Computed values

LiMnVO4 (Cmcm); Meep, on r2SCAN+U with the gap of HSE06; 365 nm extinction ratio as a wire-grid polarizer: 0.6 dB; WGP transmission T (λ = 365 nm): 96 %